DFT results

According to r²SCAN, an O atom (bonded to 1 In and 2 Ga; 2.71 Å from the defect) at an O vacancy (charge 0; the missing O was bonded to 1 In, 1 Ga and 1 Zn; nearest metals Zn at 1.6 Å, Ga at 1.8 Å, In at 2.5 Å, Zn at 2.6 Å and In at 3.1 Å) in amorphous InGaZnO4 of low density (5.24 g/cm³) (remark: not checked against measurements; a learned potential made the glass; with the core hole its sign may differ) has an O 1s binding energy shift without final-state effects, relative to the O average in the defect-free film of 0.10 eV and an O 1s BE shift (initial state only, same atom, defective minus pristine) of -0.06 eV. At the B2GP-PLYP-D3(BJ)//ωB97X-D3(BJ) level, gaseous RhCl (name: rhodium monochloride) (remark: not checked against measurements) shows an ionization energy without geometry relaxation of 9.08 eV, an IE_ad of 9.05 eV, an EA_v of 1.32 eV, an adiabatic electron affinity (EA_a) of 1.41 eV and a vertical detachment energy (VDE) of the anion of 1.42 eV. At the a mean-field microkinetic model on RPBE//rev-vdW-DF2 (worse than guessing on published processes) level, the Rh(Me-amd)(CO)₂/Zn(C₂H₅)₂ process for thermal Rh ALD on Rh(111) (doses: 10 Pa for 2 s then 100 Pa for 10 s, with 5 s purges, Me-amd: N,N'-dimethylacetamidinate) (remark: this model missed its lab check; the model has no sink for the precursor's carbon, so any that stays limits growth; no growth of Rh, with solid C favoured; that may be false, as this functional puts deposition too far uphill) shows a net Rh gain per ALD cycle at a substrate temperature of 100 °C of 0.00 atoms/nm², a net Rh gain per ALD cycle at a substrate temperature of 200 °C of 0.00 atoms/nm², a net Rh gain per ALD cycle at a substrate temperature of 300 °C of 0.00 atoms/nm² and a net Rh gain per ALD cycle at a substrate temperature of 400 °C of 0.00 atoms/nm². At the transition-state theory on optB88-vdW//r²SCAN+rVV10 (no better than guessing on published processes) level, the initial uptake of (cyclopentadienyl)tris(dimethylamido)hafnium after the inhibitor (dimethylamino)trimethylsilane (100 Pa; a layer with a one-molecule gap in each cell wherever it stays) on bare Cu(111) vs. a-HfO₂ (6.7 OH/nm²) (precursor at 10 Pa) (remark: r2SCAN+rVV10 missed its lab check on sticking probabilities; first steps on ideal surfaces, not a film's selectivity; one patch of a glass that a learned potential made; the limits are for a further step that takes 1 s or no time; this approach missed its lab check on selectivity; uptake on Cu(111) may be too high; uptake on HfO2 is rough) shows a lower bound on the uptake rate on Cu(111) relative to that on HfO₂ at 150 °C, as log10 of -0.1 and an upper limit of the common logarithm of the uptake rate on Cu(111) divided by that on HfO₂, 150 °C of 4.1. At the harmonic transition-state theory on r²SCAN+rVV10//rev-vdW-DF2 level, the elementary step BBB* → B2* + B* at the Al/Ir-terminated (110) surface of IrAl (remark: the same calculation in rev-vdW-DF2 missed its lab check on barriers) shows a log10 of the forward rate coefficient in s⁻¹ at 200 °C of 1.3, a log10 of the forward rate coefficient in s⁻¹ at 300 °C of 3.4, a log10 of the forward rate coefficient in s⁻¹ at 400 °C of 4.8 and a log10 k_b (s⁻¹ per site, unit coverages) at 300 °C of 4.7. At the PBEsol ΔSCF on r²SCAN+rVV10 geometries level, a C atom (in CH3; bonded to 3 H, and to Ir of the surface; one of 2 alike) of reacted InMe3 (split into CH3In (on Ir) and 2 × CH3 (on Ir)) on p(2×2)-O/Ir(111) (0.25 ML, fcc hollow) (coverage 0.98 per nm²) (remark: its lab check passed, but had no case like this; other products may be lower) shows a binding energy of the C 1s photoemission line (zero at the Fermi level, calibrated using one measured line) of 282.94 eV. According to transition-state theory on optB88-vdW//r²SCAN+rVV10 (no better than guessing on published processes), the initial uptake of tetrakis(dimethylamido)hafnium after the inhibitor butanoic acid (100 Pa; a full layer wherever it stays) on uncovered W(110) vs. NH₂/NH-terminated amorphous Si₃N₄ (4.3 and 4.3 per nm² respectively) (precursor at 10 Pa) (remark: r2SCAN+rVV10 missed its lab check on sticking probabilities; first steps on ideal surfaces, not a film's selectivity; one patch of a glass that a learned potential made; the limits are for a further step that takes 1 s or no time; the slab has a lower form; this approach missed its lab check on selectivity; uptake on Si3N4 may be too low; uptake on W(110) is rough) has a lower bound on the uptake rate on W(110) relative to that on Si₃N₄ at 150 °C, as log10 of 52.5, a lower bound on the uptake rate on W(110) relative to that on Si₃N₄ at 250 °C, as log10 of 42.5, a lower bound on the uptake rate on W(110) relative to that on Si₃N₄ at 350 °C, as log10 of 35.6, an upper limit of the common logarithm of the uptake rate on W(110) divided by that on Si₃N₄, 150 °C of 54.8, an upper limit of the common logarithm of the uptake rate on W(110) divided by that on Si₃N₄, 250 °C of 44.3 and an upper limit of the common logarithm of the uptake rate on W(110) divided by that on Si₃N₄, 350 °C of 37.2. At the r²SCAN level, Ptᵢ in alpha-quartz SiO₂ (charge +2, atom: O with 2 Si at 1.69 Å and 1 Pt at 2.00 Å, 2.0 Å from the defect) shows a ground-state Bader charge of O of -1.43 e and a defect-induced change in the Bader charge on oxygen of 0.19 e.